First-principles data

clean a-Al$_2$O$_3$ slab, N atom (bonded to 2 C and Si, and to Al of the surface) of intact adsorbed SiMe3(NMe2), coverage 0.90 per nm²; r2SCAN ΔSCF on r2SCAN+rVV10 geometries (remark: its lab check passed, but had no case like this; one small patch, and a learned potential made the glass; at best metastable, as a reacted form is lower); N 1s BE (vs. E$_{vac}$ of the adsorbate-free surface, one-point calibration to experiment): 405.51 eV
wurtzite AlN co-doped with Zn (8.33% of cation sites) and Hf (8.33% of cation sites), (0001) film at -3% biaxial strain, one quasi-random Al40Zn4Hf4N48 cell, uniform polarization reversal through the layered hexagonal structure; HSE06 on r2SCAN+rVV10 geometries (remark: not checked against measurements); polarisation switching barrier: 587.0 meV per formula unit
a free-standing (101) film of 6 cation layers cut from anatase (I41/amd) TiO2, 2×1 cell, bare, doped with 1 Ce for Ti per 39 Å² cell, dopants in the second cation layer; r2SCAN+rVV10 (remark: not checked against measurements); average bond-vector change from doping in cation layer 1, counting from the doped side: 0.04 Å; average bond-vector change from doping in cation layer 2, counting from the doped side: 0.21 Å; average bond-vector change from doping in cation layer 3, counting from the doped side: 0.09 Å; average bond-vector change from doping in cation layer 4, counting from the doped side: 0.03 Å; average bond-vector change from doping in cation layer 5, counting from the doped side: 0.01 Å; average bond-vector change from doping in cation layer 6, counting from the doped side: 0.01 Å
3C-SiC in F-43m, B–P complex (BC–PSi), 3C polytype, charge 0, C3v symmetry; PBEsol at r2SCAN's lattice; mean separation of the defect's phosphorus atom from 3 neighbouring carbon atoms: 1.838 Å; boron–phosphorus bond distance in the defect center: 1.845 Å
amorphous In-Ga-O with In:Ga = 3:1, In atom (bonded to 4 O and 1 H; to 4 O without the defect; 2.08 Å from the defect) at interstitial H (charge -1; as H on metal; nearest metals In at 2.0 Å, In at 2.1 Å, In at 2.1 Å, In at 2.4 Å and In at 4.0 Å); LAK on r2SCAN geometries (remark: such values missed their lab check, which had only other elements; a learned potential made the glass; usually not the lowest form at this charge); C_Q(¹¹⁵In): 169 MHz
one Ga atom on free-standing monolayer 1H-MoTe2 with one Mo vacancy, at its deepest site; r2SCAN+rVV10; distance of the atom from the monolayer mid-plane: 0.34 Å; Bader partial charge of gallium: 0.67 e; minimum Ga–Te separation: 2.66 Å
H_i near the Al$_2$SiO$_5$/GaN(0001) interface, 2.5 Å into the amorphous Al2SiO5 from interface 1, the Ga face, (0001), of GaN against Al2SiO5, bonded to 1 O at charge +1, bonded to 1 Al + 1 Si at charge -1; HSE06 (remark: one site in one model; this method missed its lab check); Fermi contact coupling of 1H at the atom carrying the most spin, charge state 0: 1337.3 MHz
reaction SiH$_4$* → SiH$_3$* + H* on Si-terminated MnP-type RhSi(011) (axes b < a < c) precovered with 8.8 Cl per nm², 1.58 nm² cell; harmonic transition-state theory on RPBE//rev-vdW-DF2 (remark: the saddle is mainly another motion than the bond's breaking; the reactant is unbound in this method, so this means little); log10 of the forward rate constant in s⁻¹ at 200 °C: 0.0; log10 of the forward rate constant in s⁻¹ at 300 °C: 1.8; log10 of the forward rate constant in s⁻¹ at 400 °C: 3.1
protonolysis reaction SiH$_2$Cl$_2$(g) + CH$_3$C(O)OH(g) → SiHCl$_2$OC(CH$_3$)(O)(g) + H$_2$(g); transition-state theory with Eckart tunneling on CCSD(T)//ωB97X-D3(BJ) (remark: the same calculation in ωB97M-V missed its lab check on rates); common logarithm of the high-pressure limiting rate coefficient in cm³ molecule⁻¹ s⁻¹ at 100 °C: -26.7; common logarithm of the high-pressure limiting rate coefficient in cm³ molecule⁻¹ s⁻¹ at 200 °C: -24.3; common logarithm of the high-pressure limiting rate coefficient in cm³ molecule⁻¹ s⁻¹ at 300 °C: -22.7; common logarithm of the high-pressure limiting rate coefficient in cm³ molecule⁻¹ s⁻¹ at 400 °C: -21.6
RuOF$_4$ on C$_2$H$_5$/Ru(0001) at a precoverage of 4.9 C$_2$H$_5$/nm², 1.02 nm² cell; RPBE//rev-vdW-DF2 (remark: the same calculation in rev-vdW-DF2 missed its lab check on clean surfaces; the layer has a lower arrangement that the search missed; the search may have missed a lower arrangement of the layer); E$_{ads}$ (negative if bound): -2.37 eV; ΔΔE_ads vs. clean surface (positive = weaker binding): 0.62 eV
amorphous In-Zn-O with In:Zn = 1:5, O atom (bonded to 1 In and 3 Zn; 2.94 Å from the defect) at an O vacancy with one H 2.3 Å away (charge -1; as H on metal; the missing O was bonded to 1 In and 4 Zn; the metals nearest to the vacant site are Zn at 1.5 Å, Zn at 1.7 Å, Zn at 2.0 Å, Zn at 2.4 Å and In at 2.4 Å); HSE06 on r2SCAN geometries (remark: such values missed their lab check; a learned potential made the glass; it may ionize in a larger cell; metals trap two of the electrons, and in HSE06 such forms are almost never as stable as charge +1); NQCC C_Q for ¹⁷O: -3.11 MHz
Al3Sc in Pm-3m, L12 structure, in uniaxial strain normal to (110), lateral lattice held; r2SCAN; tensile stress (true) at 1.2% extension: 2.38 GPa; tensile stress (true) at 3% extension: 5.41 GPa; tensile stress (true) at 6% extension: 9.04 GPa; tensile stress (true) at 9% extension: 11.0 GPa; tensile stress (true) at 12% extension: 12.1 GPa; tensile stress (true) at 15% extension: 13.2 GPa